Formula  Symmetry  System  Functional  Remark  Result
alpha-aluminum oxide  R-3c, No. 167  manganese substitutional on aluminum (Mn_{Al}), in its lowest form at each charge  DD-r²SCAN  the supercell may bias an open shell's anisotropy; not checked against measurements  dE_f/dε for biaxial strain in the (001) plane, tension positive, q = 0 -115 meV/%; strain sensitivity of the defect formation energy under [100] uniaxial tensile stress, signed minimum over orientations (q = 0) -66 meV/%; strain derivative of the defect formation energy for uniaxial stress along [100] (tensile strain positive), charge state 0, maximum over defect orientations -13 meV/%
an O vacancy with added N near the interface of amorphous HfO2 on amorphous InGa3Zn2O8  -  0.2 Å into the amorphous HfO2 from interface 1  r2SCAN  one site in one model; a metastable level in HSE06; the glass itself may hold the carrier; includes a wider rearrangement of the stack; the same calculation in HSE06 missed its lab check  E(0/-1) − EV, with EV of amorphous InGa3Zn2O8 1.30 eV
BF3 on clean Si0.5Ge0.5(100)-p(2×2) with buckled dimers  -  coverage 0.82 per nm², intact  RPBE-D3//r²SCAN+rVV10  the same calculation in r2SCAN+rVV10 missed its lab check; one random arrangement of the alloy; at best metastable, as a reacted form is lower in r2SCAN+rVV10  adsorption energy, negative when adsorption is favourable -0.20 eV
InGaZnO4 (amorphous)  -  O atom (neighbours Ga at 1.85 Å (which has 3 O), Zn at 2.02 Å (4 O), In at 2.20 Å (5 O), Zn at 2.29 Å (4 O); 2.61 Å from the defect) at an O vacancy (charge +1; the missing O was bonded to 1 In, 1 Ga and 1 Zn; nearest metals Ga at 1.9 Å, Zn at 2.3 Å, In at 2.5 Å, Zn at 3.2 Å and In at 3.4 Å)  LAK on r²SCAN geometries  a learned potential made the glass; it may ionize in a larger cell; this form is never the stable one in HSE06  s-projected atomic spin population (PAW sphere) 0.008 electrons; l = 1 projected spin population in the atom's PAW augmentation sphere 0.050 electrons